Computed values

At the DFT-PBEsol level, rock-salt MgO with 2 Be for Mg in 16 formula units (one quasi-random cell, (001) film clamped to the lattice of NbN, space group P1, pseudocubic axes a ≤ b) (remark: not checked against measurements; includes local shifts around the defects) shows an average Mg polar off-centering along a of 0.041 angstrom, a polar displacement parallel to b averaged over magnesium sites of 0.041 angstrom, an average polar displacement of Mg along c of 0.017 angstrom and an ionic polarization P_ion (nominal charges) of 21.2 μC/cm².
At the transition-state theory on HSE06-D3(BJ)//r2SCAN+rVV10 level, the reaction N-H* + HfCl4 → N-HfCl3* + HCl at a full inhibitor layer of 2,2,6,6-tetramethyl-3,5-heptanedione (enol) (bound by Hthd + NH2* → C11H19O2* + NH3; 1.7 per nm²), less one molecule per cell, on amorphous Si3N4 with 4.3 NH2 and 4.3 NH per nm² (1.16 nm² cell, gas at 10 Pa) (remark: not checked against measurements; its edge-sharing tetrahedra may be unusually reactive; one patch of a glass that a learned potential made; the reference layer relaxed to a lower form; the slab has a lower form; with estimated vibrations) shows an Arrhenius activation energy of the reaction from the adsorbed state at 250 °C of 1.20 eV, a log10 of the rate constant from the adsorbed state in s⁻¹ at 250 °C of 1.5, a lg(k_rev/s⁻¹), T = 250 °C of 10.3, an Arrhenius activation energy for desorption of the gaseous product at 250 °C of 0.39 eV, a log10[k_des(product) (s⁻¹)] at 250 °C of 12.0 and a log10 of the reactive sticking probability at 250 °C of 0.0.
According to r2SCAN+rVV10, one N2 molecule in Al2SiO5 (amorphous) (diffusion bottleneck of a single cell, in an Al4Si2O6 ring, centered 1.95 Å from the closest atom of the guest-free glass, closest contact d(N–O) = 2.46 Å) (remark: a learned potential made the glass; bonds of the glass change) has a jump length across the barrier of 4.5 angstrom, a max net atomic shift over the hop (glass atoms only) of 0.3 angstrom, a ΔE‡ for that one hop from the shallower to the deeper site (coarser settings) of 1.54 eV and a migration energy Em for that individual jump from its deeper side, computed with coarser settings of 1.74 eV.
According to r2SCAN-D4//ωB97X-D3(BJ), the gas-phase ion-pair dissociation e⁻ + BFCl → BF⁺ + Cl⁻ + e⁻ (remark: not checked against measurements) has a thermochemical threshold at 0 K of 10.42 eV.
At the optB88-vdW//rev-vdW-DF2 level, SiCl2F adsorbed on Si-terminated t-MoSi2(112) (remark: the same calculation in rev-vdW-DF2 missed its lab check) shows a reaction energy of formation from gaseous HF, SiH4, HCl and H2 of -4.03 eV.
At the PBEsol (partly with r2SCAN force constants) + T-matrix and Boltzmann transport level, a Co-on-Al substitution in sapphire (Al2O3) (defect charge -1, spin moment 3 μB, concentration 1·10²⁰ cm⁻³, neglecting scattering by free electrons and holes) (remark: the same calculation in r2SCAN missed its lab check on dopants that give free carriers; the defect's scattering is probably a little low; leaves out scattering by the defect's spin or reorientation) shows an average phonon-defect scattering rate at 2 THz due to force-constant changes only of 0.17 ns⁻¹, an average phonon-defect scattering rate at 3 THz due to force-constant changes only of 0.83 ns⁻¹, an average phonon-defect scattering rate at 4 THz due to force-constant changes only of 2.8 ns⁻¹, an average phonon-defect scattering rate at 6 THz due to force-constant changes only of 26 ns⁻¹, an average phonon-defect scattering rate at 8 THz due to force-constant changes only of 53 ns⁻¹ and an average phonon-defect scattering rate at 12 THz due to force-constant changes only of 93 ns⁻¹.
At the PBEsol on rescaled r2SCAN geometries level, B at an interstitial site in RhSi in Pnma (P_B2H6 = P_H2 = 1 bar, solid solution only, compounds not considered) (remark: not checked against measurements; beyond the dilute limit, so only a formal value) shows a log₁₀ solubility of B (B/host atomic ratio) at 800 °C of -0.7.
At the r2SCAN+rVV10//rev-vdW-DF2 level, the reaction 13/6 MoSi2(s) + Mo((CH3)3CN)2(N(CH3)2)2(g) → Si3N4(s) + 19/6 MoC(s) + 4/3 SiC(s) + 15/2 CH4(g) (remark: this method missed its lab check, putting depositions too far uphill) shows a ΔE_rxn (electronic) of -10.97 eV, a free energy change of the reaction at 200 °C, 1 bar of each gas of -15.16 eV, a free energy change of the reaction at 300 °C, 1 bar of each gas of -15.88 eV and a free energy change of the reaction at 400 °C, 1 bar of each gas of -16.59 eV.
At the ωB97M(2)//PBE0-D3(BJ) level, the gas-phase reaction Ti(OMe)3(OEt) → Ti(OMe)3 + OEt (remark: not checked against measurements) shows a DH_298 (bond dissociation enthalpy) of 393.3 kJ mol⁻¹.
At the r2SCAN+rVV10 level, vacancy-compensated Gd-doped Pca2₁ Hf0.5Zr0.5O2, Gd on 6.25% of cation sites and vacancies on 1.56% of O sites (Hf15Zr15Gd2O63 SQS (one configuration), (111) film, in-plane strain 0% biaxial, single domain, long axis labelled 1, polarization axis labelled 3 with its sense taken from the fluorite parent) (remark: not checked against measurements) shows a C44 of 86 GPa, a C55 of 81 GPa and a C66 of 117 GPa.
At the rev-vdW-DF2 level, BN(C(CH3)(NCH3))(CH3) adsorbed on Ru(10-11) (remark: this method missed its lab check) shows a reaction energy of formation from gaseous BH3, NH3, CH4 and H2 of -0.17 eV.
According to r2SCAN-D4//PBE0-D3(BJ), gaseous Ge(nacnac)2 (nacnac: N,N'-dimethyl-2,4-pentanediiminato) (remark: a ground state's spin is unsure) has an energy of the triplet above the singlet of 4.2 kJ mol⁻¹.